Simulation summary

crystal  symmetry  system  method  remark  result
a-InGaO (In:Ga = 1:2)  -  O atom (neighbours Ga at 1.83 Å (which has 4 O), In at 2.08 Å (5 O), In at 2.20 Å (6 O)), defect-free, quenched sample 3, 1 eV broadening, energy scale calibrated to ZnO's measured peak  r2SCAN with half a core hole  such values missed their lab check; a learned potential made the glass  O K-edge absorption onset at a cross section of 0.25 Mb 531.83 eV; center of mass of the O K-edge XAS spectrum between 528 and 548 eV 538.63 eV; photon energy of the 1st of 2 absorption maxima at the oxygen K edge 535.0 eV; position of the 2nd of 2 oxygen K-edge absorption peaks 537.8 eV
Sb2Te3  -  recoiling Sb atom, tetradymite structure, bonded to 6 Te, 140-atom cell at 0 K, at r2SCAN+rVV10's lattice, kicked along [-0.38 -0.62 1 0.15], 31° from pointing at a bonded neighbour, on a line that passes 1.5 Å from the Te atom 2.6 Å ahead, one trajectory after a recoil of 7.57 eV  r2SCAN molecular dynamics  -  kinetic energy of the primary knock-on atom at 866.24 fs 0.01 eV; kinetic energy of the primary knock-on atom at 1293.74 fs 0.24 eV
substitutional Cl on the Al site at the Σ5(210)[001] symmetric tilt grain boundary of CsCl-type RuAl  -  2.51 solute atoms per nm²  r2SCAN + Landauer transport  this method missed its lab check on pure metals' clean boundaries; may not be converged  additional specific resistance due to the solute 0.070 fΩ m²; specific resistance 1.88 fΩ m²; mean electron reflectance 71.5 %; conductance per area from the Landauer formula 0.3806 ×10¹⁵ S/m²
amorphous In-Ga-Zn oxide (In:Ga:Zn = 2:1:1)  -  Zn atom (bonded to 6 O; 3.53 Å from the defect) at interstitial H (charge -1; as a hydroxyl; nearest metals Ga at 2.2 Å, Zn at 2.3 Å, In at 2.4 Å, In at 3.0 Å and In at 3.0 Å)  r2SCAN  not checked against measurements; a learned potential made the glass; it may ionize in a larger cell; metals trap two of the electrons, and in HSE06 such forms are almost never as stable as charge +1; without the cell's charged background, about 0.2 eV higher per unit of positive charge; with the core hole its sign may differ  Zn 1s binding energy shift in the initial-state approximation, relative to the Zn mean in the pristine film -0.45 eV; initial-state ΔBE(Zn 1s) vs. the same atom without the defect -0.07 eV
bare Ni(111)  -  ordered monolayer of the phosphonic acid C12H24F3O3P (R-PO(OH)2 → RPO3H* + ½ H2, R = 12,12,12-trifluorododecyl), 3.21 molecules per nm², 1 per cell  optB88-vdW on rev-vdW-DF2 geometries  this kind of calculation missed its lab check; such changes were mostly too negative; noisy by about 0.05 eV  work function difference (coated minus uncoated) -0.73 eV
a-SiO2 with 4.1 F atoms/nm²  -  etch step (*O)2SiF2 + HF(g) + H2O(g) → (*O)SiF3 + *OH + H2O(g) (HF breaking the Si-O back bond, with H2O as the proton's relay; once the site has reacted with 1 HF), at the Si that starts bonded to F at 1.56, F at 1.57, O at 1.60 and O at 1.60 Å, whose 1.60 Å bond breaks, 1.45 nm² cell  HSE06-D3(BJ)//r2SCAN+rVV10 with a CCSD(T) cluster correction  r2SCAN+rVV10 missed its lab check on barriers; a barrierless path may exist; a higher saddle may lie on the way; one patch of a glass that a learned potential made; one site of one small amorphous model; the saddle covers only a later part of the step; the saddle covers only part of the step; the surface is metastable, as it has a lower form  reverse activation energy relative to the adsorbed products 0.58 eV
SiO2/4H-SiC structure (polar faces) after nitridation  -  O atom (bonded to 1 C at 1.42 Å and 1 Si at 1.62 Å with an angle of 138°; 3.0 Å from the defect's centre; 0.6 Å into the amorphous SiO2 from the interface at the C face (000-1) of 4H-SiC) at interstitial H (charge +1; 0.2 Å into the amorphous SiO2 from the interface at the C face (000-1) of 4H-SiC) in a stack  HSE06 ΔSCF  atoms' shifts narrowly missed their lab check; one small model of the interface  ΔEB(O 1s) referenced to the average line position inside the a-SiO2 layer without the defect 0.19 eV
carborundum (SiC)  F-43m, cubic  N replacing Si at a full screw dislocation, Burgers vector 1/2⟨110⟩, line along ⟨110⟩, core structure: glide set, reconstructed with a double period, one defect per 12.3 Å of line  dielectric-dependent r2SCAN hybrid on r2SCAN geometries  the same calculation in r2SCAN missed its lab check in Si; the core shifts or is rebuilt, so it depends on the defects' spacing  binding energy to the dislocation in charge state +1 (positive = attractive) 2.96 eV
a-InGaO (In:Ga = 1:1)  -  In atom (neighbours O at 2.08, 2.10, 2.12, 2.16 and 2.17 Å; nearest metal Ga at 3.26 Å; 1.92 Å from the defect) at an O vacancy (charge +2; the missing O was bonded to 1 In and 2 Ga; nearest metals Ga at 1.8 Å, In at 1.9 Å, Ga at 2.9 Å, Ga at 3.2 Å and In at 3.7 Å)  HSE06 ΔSCF on r2SCAN geometries  not checked against measurements; a learned potential made the glass; without the cell's charged background, about 0.2 eV higher per unit of positive charge  In 3d core-level binding energy shift relative to the In average in the defect-free film 0.14 eV
T-phase (P42/nmc) ZrO2 (110) film with 8 layers of metal ions and vacuum on both sides  -  indexed on a 3.6 × 3.6 × 5.2 Å cell, bare  r2SCAN+rVV10  not checked against measurements; it may have no barrier to the lower form; only metastable  ΔE above the lowest-energy configuration found for the same film 98 meV per cation
a 6-layer stack of WS2 in AbA CaC AbA CaC AbA BcB stacking  -  sites lettered from the bottom, anions in capitals  r2SCAN+rVV10  not checked against measurements  share of the VBM partial charge density in layer 6 from the bottom 6 %; CBM energy at 0.53 of the distance from Γ to K, referenced to the top-surface vacuum level -4.151 eV; CBM weight on layer 1 from the bottom 6 %; CBM weight on layer 2 from the bottom 22 %; CBM weight on layer 3 from the bottom 25 %; CBM weight on layer 4 from the bottom 30 %
F/AlN(0001) at θ = 0.75 F per surface Al  -  C atom (bonded to 2 H, C and S) of intact adsorbed EtSH, coverage 1.00 per nm²  r2SCAN ΔSCF on r2SCAN+rVV10 geometries  not checked against measurements; the slab has an unscreened polarization field; a bond of the surface opens  CLS of C 1s relative to C bonded to 2 H, C and S in ethanethiol vapour 0.31 eV; initial-state part of the C 1s shift (relative to C bonded to 2 H, C and S in gaseous EtSH) 1.63 eV; final-state (screening) part of the C 1s shift (relative to C bonded to 2 H, C and S in gaseous EtSH) -1.32 eV
clean Ti(0001) single-crystal surface  -  ordered monolayer of the thiol C4H10S (R-SH → RS* + ½ H2, R = butyl), 4.49 molecules per nm², 1 per cell  BEEF-vdW on rev-vdW-DF2 geometries  not checked against measurements; r2SCAN+rVV10's magnetism here may be an artefact; without spin, though the layer may be magnetic  reaction energy per molecule relative to the uncoated surface and gas-phase molecules (negative = favorable) -2.64 eV
cobalt monosilicide (CoSi)  P2_13, cubic  freestanding 0.62-nm-thick (110)-oriented thin film, 12 atomic layers, both faces Si-terminated and cut 0.58 Å above the next Co/Si layer, with 3.7 Cl atoms/nm² adsorbed in an ordered layer on the top face, 300 K, current along [001], by projection on atomic spheres  r2SCAN  magnetic here, unlike the bulk, perhaps spuriously; functionals differ widely on its moments; very sensitive to the Fermi level  proportion of the total ballistic conductance G_bal in atomic plane 12 from the top (a plane of silicon) 1.7 %
bare GaN(10-10) surface  -  ordered monolayer of the carboxylic acid C7H6O2 (R-COOH → RCOO* + H*, R = phenyl, H* on a surface anion), 2.43 molecules per nm², 2 per cell  rev-vdW-DF2  not checked against measurements  reaction energy per molecule relative to the uncoated surface and gas-phase molecules (negative = favorable) -3.66 eV; ΔE_rxn per unit area (vs uncoated surface + gas, negative if exothermic) -8.9 eV/nm²
amorphous Ti35Al15N50 with one Ti atom replaced by P  -  mean over sites  RPBE on r2SCAN geometries  not checked against measurements; a learned potential made the glass; some hops don't start from their lowest state; some hops differ from the host atom's; only 2 sites gave a value; sites were chosen for an easy hop of the host's atom  vacancy binding energy, Eb, with a neighbouring Ti vacancy (positive if attractive) 0.13 eV; relative activation energy for vacancy hopping vs Ti (barrier difference less binding) -0.27 eV
surface formed by adsorbing HCl on bare rutile GeO2(110) at an areal density of 5.6 nm⁻²  -  1.07 nm² cell  RPBE//r2SCAN+rVV10  sensitive to the slab's thickness  ΔE_vac vs. the unmodified surface (referenced to the potential deep in the slab) 0.14 eV
gaseous In(iPr)3  -  name: triisopropylindium  binary-encounter-Bethe (BEB) theory on Hartree-Fock orbitals with an ωB97M-V threshold  this method missed its lab check  maximum total electron ionization cross section σ_max 29.3 Å²
the first transition state in the aqueous cleavage of the Si-O bond of Si(NH2)2(OH)-OSiH3 (a cluster model of silicon oxynitride) by two HF  -  3 further explicit waters, etchant at 1 mol/L, its parts already together, associative path; at this point: Si-F forms and H transfer  ωB97M-V/SMD//B3LYP-D4  -  Si-O Wiberg bond order (bond to the leaving group) 0.75; net atomic charge of the silicon centre from intrinsic atomic orbitals 1.86 e; IAO charge on the leaving O -1.01 e; Wiberg bond order of the Si–F bond being formed 0.14
one S atom on free-standing monolayer h-BN with a single B vacancy whose 3 rim atoms are replaced by O  -  -  HSE06-D3(BJ) on r2SCAN+rVV10 geometries  r2SCAN+rVV10 missed the one such barrier measured; bonds of the sheet break open; partly strain, at r2SCAN+rVV10's lattice constant  saddle-point energy for passage through the sheet relative to the isolated atom 1.73 eV; energy relative to an adatom on the pristine sheet, at the transition state for passing through 2.50 eV
P-for-Ni substitution at the NiAl(110)‖w-AlN(000-1) (N-terminated) coincidence interface  -  most stable site, one solute atom per 0.93 nm², matched at 8:11 surface cells, rotated by 12.4°, AlN strained by 3.7% and -2.7%  r2SCAN  an idealized interface, with no sites tried inside the AlN  solute-to-nearest-Ni distance for the P solute 2.15 Å; solute-to-nearest-Al distance for the P solute 2.45 Å; Q_Bader(P solute) -0.77 e; volume of the Voronoi polyhedron around the P solute 13.9 Å³
monoclinic hafnium(IV) oxide  P2_1/c, monoclinic  C_O–Sc_Hf center, charge 0, spin 1/2, on the O site with 3 Hf at a mean 2.08 Å, about C1 symmetry, nucleus: Hf with 7 O at 2.03 to 2.23 Å, 3.13 Å from the atom with the most spin  DD-PBE0 on HSE06 geometries  the isotropic part lacks core polarization  isotropic hyperfine coupling constant of ¹⁷⁷Hf 25.3 MHz; axial part (A∥ − A_iso)/2 of the ¹⁷⁷Hf hyperfine tensor 1.65 MHz
amorphous oxide with a metal composition of In:Ga:Zn = 2:1:3  -  Zn atom (neighbours O at 1.98, 2.02, 2.05 and 2.36 Å; H at 1.72 Å; nearest metal Zn at 2.93 Å; 1.72 Å from the defect) at two interstitial H from a split H2 (charge 0; as one H on metal and a hydroxyl; the metals nearest to either H are Zn at 1.7 Å, Zn at 1.8 Å, Zn at 2.2 Å, In at 2.6 Å and In at 2.8 Å)  r2SCAN ΔSCF  not checked against measurements; a learned potential made the glass  Zn 2p core-level binding energy shift relative to the Zn average in the defect-free film 0.12 eV
adsorbed Al monomer on ML 1T-SnS2  -  -  HSE06+D3(BJ)//r2SCAN+rVV10  the same calculation in r2SCAN+rVV10 missed its lab check on metal adatoms; the program warned about an electronic state; may depend on the cell and k-mesh  energy change on adsorbing an isolated atom on the surface (negative if bound) -3.605 eV